Computed values

dissociation of adsorbed Si2H6 into 2 adsorbed SiH3 on Ru(10-15) at an O precoverage of 8.9 nm⁻², 1.35 nm² cell by harmonic transition-state theory on r²SCAN+rVV10//rev-vdW-DF2 (remark: the same calculation in rev-vdW-DF2 missed its lab check on clean surfaces' barriers; the layer rearranges into a higher form than its reference, and a lower one may exist; the search may have missed a lower arrangement of the layer) => log10 of the reverse rate coefficient in s⁻¹ per surface site at 300 °C, for unit coverages of the reacting species -17.9, log10 of the reactive sticking coefficient at 300 °C, neglecting site blocking by the layer 0.0
adsorbed SiH4 → adsorbed SiH3 + adsorbed H on Rh(111) bearing 2.5 Me-amd ligands per nm², 1.57 nm² cell, Me-amd: N,N'-dimethylacetamidinate by harmonic transition-state theory on r²SCAN+rVV10//rev-vdW-DF2 (remark: the same calculation in rev-vdW-DF2 missed its lab check on clean surfaces' barriers; a bond is so stretched that an adsorbate may be little more than its pieces; the path may rise further; only an estimate, as no saddle converged; the slab's lower magnetic state isn't used) => log10 of the reverse rate coefficient in s⁻¹ per surface site at 300 °C, for unit coverages of the reacting species -15.3
reaction Cu(dmap)2* → Cu(dmap)* + dmap* on Al-terminated θ-CuAl2(001), dmap: 1-dimethylamino-2-propoxide by harmonic transition-state theory on r²SCAN+rVV10//rev-vdW-DF2 (remark: the same calculation in rev-vdW-DF2 missed its lab check on barriers) => log10 of the reverse rate coefficient in s⁻¹ per surface site at 300 °C, for unit coverages of the reacting species 0.2
decomposition of surface-bound N2O to surface-bound N2 and O on Ir(111) already carrying 9.7 O adatoms per nm², 1.03 nm² cell by harmonic transition-state theory on RPBE//rev-vdW-DF2 (remark: the layer rearranges into a higher form than its reference, and a lower one may exist; the search may have missed a lower arrangement of the layer) => log10 of the reverse rate coefficient in s⁻¹ per surface site at 300 °C, for unit coverages of the reacting species -7.9, log10 of the reactive sticking coefficient at 300 °C, neglecting site blocking by the layer -16.5
the reaction CO* → C* + O* on Al/Co-terminated CoAl(110) by harmonic transition-state theory on r²SCAN+rVV10//rev-vdW-DF2 (remark: the same calculation in rev-vdW-DF2 missed its lab check on barriers; the slab's lower magnetic state isn't used) => log10 of the reverse rate coefficient in s⁻¹ per surface site at 300 °C, for unit coverages of the reacting species -3.2
reaction Co(tmeda)Cl2* → CoCl2* + tmeda* on Si-terminated CoSi2(111), tmeda: tetramethylethylenediamine by harmonic transition-state theory on rev-vdW-DF2 (remark: this method missed its lab check on barriers; a lower minimum than the products' lies just after the saddle) => log10 of the reverse rate coefficient in s⁻¹ per surface site at 300 °C, for unit coverages of the reacting species 1.8
decomposition of surface-bound H2 to 2 surface-bound hydrogen atoms on Mo(110) already carrying 6.2 I per nm², 1.12 nm² cell by harmonic transition-state theory on RPBE//rev-vdW-DF2 => log10 of the reverse rate coefficient in s⁻¹ per surface site at 300 °C, for unit coverages of the reacting species 5.0, log10 of the reactive sticking coefficient at 300 °C, neglecting site blocking by the layer -3.1